Simulation summary

At the r2SCAN+rVV10 level, the reaction O-H* + AlMe3 → O-AlMe2* + CH4 (first ligand exchange) on hydroxylated monoclinic HfO2(-111), with 2.3 terminal OH, 2.3 bridging OH and 2.3 H2O per nm² (1.31 nm² cell) shows a r(Al-O), bond formed, in the product geometry of 1.85 angstrom.
According to r2SCAN+rVV10, a shorted capacitor of wurtzite AlN (0001) between Ru(0001) electrodes (8 cation planes thick, hcp Ru strained to fit the film, abrupt single-domain model, with 1/3 H added for each outermost cation at its top interface, polarized away from the top interface) (remark: not checked against measurements) has an out-of-plane zero-field polarization of the structure at the film center, relative to the layered hexagonal phase of 135.5 μC/cm2, a strain normal to the interface at the film's mid-thickness, taking bulk with the same in-plane lattice as zero of 0.0 % and an average out-of-plane polar displacement of cations relative to anions in the bulk of 0.59 angstrom.
According to r²SCAN, an interstitial P atom in bixbyite In2O3 (#206) (q = +5) (remark: rough, as an atom is too loosely held to be harmonic) has a P–O stretching force constant for the nearest O atom of 33.1 eV/Å², a bond-stretching force constant between phosphorus and its 2nd closest oxygen atom of 30.1 eV/Å² and a radial force constant per pair for the 3rd to 4th shortest P–O distances of 28.0 eV/Å².
At the transition-state theory on r2SCAN+rVV10 level, one triplet O2 molecule in As2Se3 (amorphous) (bottleneck geometry for a single cell: centre to nearest atom of the empty glass 1.95 Å, shortest guest–glass separation O···As 2.74 Å) (remark: not checked against measurements; a learned potential made the glass; the search can miss sites where the gas takes an electron or reacts; the top is approximate, as no saddle converged; uncertain by an order of magnitude or more; a real film may be far more permeable) shows a log₁₀[P/(mol m⁻¹ s⁻¹ Pa⁻¹)] (that cell, dilute gas, 25 °C) of -26.8, a log₁₀[P/(mol m⁻¹ s⁻¹ Pa⁻¹)] (that cell, dilute gas, 200 °C) of -22.3 and a log₁₀[P/(mol m⁻¹ s⁻¹ Pa⁻¹)] (that cell, dilute gas, 400 °C) of -20.0.
At the HSE06 on r2SCAN geometries level, an O atom (neighbours Ga at 2.03 Å (which has 4 O), Zn at 2.03 Å (4 O), In at 2.13 Å (4 O), In at 2.20 Å (6 O); 2.61 Å from the defect) at an O vacancy with one H 3.1 Å away (charge 0; as H on metal; the missing O was bonded to 2 In and 2 Ga; the metals nearest to the vacant site are Zn at 2.2 Å, In at 2.2 Å, In at 2.3 Å, In at 2.5 Å and Ga at 3.6 Å) in amorphous oxide with a metal composition of In:Ga:Zn = 3:2:1 (remark: not checked against measurements; a learned potential made the glass; it may ionize in a larger cell; this form is never the stable one in HSE06) shows an A_iso(¹⁷O) of -54.9 MHz, a ¹⁷O HFC tensor principal value of least magnitude of -45.7 MHz, a principal ¹⁷O hyperfine coupling constant of intermediate magnitude of -46.0 MHz and a ¹⁷O hyperfine tensor eigenvalue of greatest magnitude of -73.1 MHz.
At the DFT-LDA level, polar orthorhombic (Pca21) ZrO2 with Ca on 3.12% of the cation sites and W on 3.12% of the cation sites (no applied stress, one quasirandom Zr30CaWO64 supercell, lowest-energy route found for polarity inversion of 32 f.u., path unconstrained) (remark: not checked against measurements) shows a ferroelectric switching barrier of 20.1 meV per formula unit.
According to r²SCAN, cubic ZnTe (#216) (fully relaxed (111)[1-10] shear deformation) has a d(Zn–Te) of the most stretched bond at shear strain γ = 38.5% of 2.784 angstrom, a d(Zn–Te) of the most stretched bond at shear strain γ = 42% of 2.811 angstrom and a d(Zn–Te) of the most stretched bond at shear strain γ = 45.5% of 2.848 angstrom.
According to transition-state theory on RPBE//r2SCAN+rVV10, the reaction O-H* + VCl4 → O-VCl3* + HCl (first ligand exchange) on hydroxylated (101) surface of α-cristobalite SiO2, 4.9 OH nm⁻², all single silanols (slab model with a 1.63 nm² lateral cell) (remark: r2SCAN+rVV10 missed its lab check on barriers) has a log₁₀ of the rate of crossing the barrier from the gas, per free site, in s⁻¹, at p = 1 Torr and T = 100 °C of -12.3, a log₁₀ of the rate of crossing the barrier from the gas, per free site, in s⁻¹, at p = 1 Torr and T = 200 °C of -9.8, a log₁₀ of the rate of crossing the barrier from the gas, per free site, in s⁻¹, at p = 1 Torr and T = 300 °C of -8.1 and a log₁₀ of the rate of crossing the barrier from the gas, per free site, in s⁻¹, at p = 1 Torr and T = 400 °C of -6.8.
At the HSE06 on r2SCAN geometries level, an O atom (bonded to 4 In; 3.45 Å from the defect) at an O vacancy (charge 0; the missing O was bonded to 3 In; nearest metals In at 1.6 Å, In at 2.2 Å, In at 2.6 Å, In at 2.8 Å and Ga at 3.0 Å) in amorphous In-Ga-O with In:Ga = 3:1 (remark: such values missed their lab check; a learned potential made the glass) shows a ¹⁷O quadrupole coupling constant (C_Q) of -1.45 MHz.
According to r2SCAN on PBEsol geometries, hafnium atoms randomly occupying silicon lattice sites in orthorhombic NiSi (#62) (c = 3.1/100 per lattice site, or 6% relative to Si sites only) (remark: many defects may have changed form on relaxing) has a rough proportion of the projected density of states (PDOS) at the Fermi energy due to nickel of 78 %, a rough proportion of the projected density of states (PDOS) at the Fermi energy due to silicon of 16 % and a rough proportion of the projected density of states (PDOS) at the Fermi energy due to hafnium of 6 %.
At the r²SCAN level, an In atom (bonded to 5 O at 2.13 to 2.16 Å) in amorphous oxide with a metal composition of In:Ga:Zn = 3:1:1 (defect-free quenched configuration #6) (remark: such values missed their lab check, which had only other elements; a learned potential made the glass) shows a C_Q (e²qQ/h) of ¹¹⁵In of 215 MHz and a η_Q of 0.67.
At the HSE06 on r2SCAN geometries level, the nearest metal to an H on metal at interstitial H (charge -1) in amorphous In-Zn-O with In:Zn = 1:5 (remark: such values missed their lab check; a learned potential made the glass; some sites aren't minima in HSE06; some sites include a lasting rearrangement of the glass; most sites probably have a lower form) shows a site-averaged magnitude of the ⁶⁷Zn NMR quadrupolar coupling C_Q (22 such Zn sites) of 20.3 MHz, a 22-site minimum of the magnitude of C_Q = eQV_zz/h for Zn-67 where the atom in question is Zn of 8.2 MHz, a greatest magnitude of C_Q = e²qQ/h for ⁶⁷Zn among 22 sites where the species is Zn of 31.4 MHz, a standard deviation (1σ) of the magnitude of the ⁶⁷Zn quadrupolar coupling constant C_Q over 22 Zn sites of 6.9 MHz, a mean magnitude of the nuclear quadrupole coupling constant C_Q of ⁶⁷Zn over the 19 sites bonded to 3 O and 1 H of 19.3 MHz and a mean magnitude of the nuclear quadrupole coupling constant C_Q of ⁶⁷Zn over the 3 sites bonded to 4 O and 1 H of 26.1 MHz.
According to HSE06-D3(BJ)//r2SCAN+rVV10 with a ωB97M-V cluster correction, the etch step (*Si)2(*SiH)SiH + H(g) → (*Si)(*SiH)SiH2 + *Si• (H• breaking the Si-Si back bond; biaxially strained by +2%) on H-terminated Si(100)-(2×1) (one H per dimer atom) (simulation box with 1.23 nm² in-plane area) (remark: not checked against measurements) has an energy of reaction (infinitely separated reactants to product) of -1.04 eV.
At the r²SCAN level, a Ge dangling bond (backed by two Si and one Ge) with P in place of the Ge near the interface of SiO2 on relaxed Si0.25Ge0.75(001) (distance from interface 1 into the Si0.25Ge0.75: 1.4 Å) (remark: one site in one model; not checked against measurements) shows a passivation reaction energy (negative if exothermic) exchanging atoms with black P and Ge (Fermi level at mid-gap of Si0.25Ge0.75) of -1.02 eV.
According to r²SCAN, a Ga atom (bonded to 5 O at 1.86 to 2.15 Å) in amorphous Ga-Zn-O with Ga:Zn = 2:1 (defect-free quenched configuration #5) (remark: such values missed their lab check; a learned potential made the glass) has a ⁷¹Ga NMR quadrupolar coupling parameter C_Q of -8.1 MHz and a η_Q of 0.68.
According to HSE, B replacing In in monoclinic InAl7N8 (#8) (chemically ordered alloy) (remark: the host's gap may be too narrow) has a (+1/0) level relative to the valence band maximum of 0.60 eV and a (+1/0) level's depth below the conduction band minimum of 3.94 eV.
According to harmonic transition-state theory on rev-vdW-DF2, the reaction Ru(C6H6)(chd)* → Ru(C6H6)* + chd* on Ru(10-15) precovered with 1.2 chd per nm² (1.69 nm² cell, chd: 1,3-cyclohexadiene) (remark: this method missed its lab check on clean surfaces' barriers; DFT didn't follow the whole path; may be too fast, as any rise to the separated fragments isn't counted) has a log10(reaction probability per collision from the gas) at 300 °C, site blocking by the layer ignored of 0.0.
According to PBEsol on r2SCAN geometries, Si migration by the vacancy mechanism in RuAl (Pm-3m) (starting from Si on Ru's site and a vacancy of Ru, whose lowest pair has Si moved to Al's site) (remark: the same calculation in r2SCAN missed its lab check) has an activation energy of diffusion at a fixed vacancy concentration of 0.94 eV.
At the optB88-vdW//rev-vdW-DF2 level, the surface reaction cyclo[CH(SiH)CHCHCHCH]* -> cyclo[CH(Si)CHCHCHCH]* + H* on the (110) face of tetragonal MoSi2, Mo/Si-terminated (remark: not checked against measurements) shows a Δ_rE for separately adsorbed species of 0.31 eV.
According to r2SCAN + one-dimensional multiphonon theory with HSE06 coupling, Se on As's site next to interstitial H in zinc-blende GaAs (F-43m) (net spin 0 μB at charge +2 and 1 μB at charge +1, in a metastable form at charge +1) (remark: one charge is never the lowest (negative U); the pair isn't bound at some charges; such values missed their lab check badly, and real capture can be far faster) has a hole trapping cross-section at 300 K, direct multiphonon mechanism, trap charge +1 before capture of 4.2e-18 cm².
At the binary-encounter-Bethe (BEB) theory on Hartree-Fock orbitals with an ωB97M-V threshold level, gaseous CrCp(CO)2(NO) (name: dicarbonyl(cyclopentadienyl)(nitrosyl)chromium) (remark: not checked against measurements; its ionization threshold is unsure) shows a peak electron-impact TICS of 21.3 Å² and an E(σ_max) for electron-impact ionization of 88 eV.
According to HISS, interstitial H near the interface of HfO2/SiO2 on Si(001) (model 2) (0.6 Å into the Si from interface 4, the lower (001) face of Si against SiO2, bonded to 1 O at charge +1, bonded to 1 Hf + 1 Si at charge -1) (remark: one site in one model; one charge is only metastable; its depth differs with its charge; the same calculation in HSE06 missed its lab check) has an energy of the +1/0 charge transition level above the valence-band maximum of silicon of 2.10 eV.
At the RPBE//rev-vdW-DF2 level, the dissociation of adsorbed NHN into adsorbed NH and N on Ir(100) (remark: not checked against measurements) shows a Δ_rE for separately adsorbed species of -0.32 eV.
At the r²SCAN level, a Ga atom (bonded to 4 O at 1.83 to 1.88 Å) (the lower in coupling of 2 such) in amorphous In-Ga-Zn oxide (In:Ga:Zn = 2:3:1) (defect-free, quenched sample 8) (remark: such values missed their lab check; a learned potential made the glass) shows a ⁷¹Ga NMR quadrupolar coupling parameter C_Q of -7.4 MHz and a η_Q of 0.86.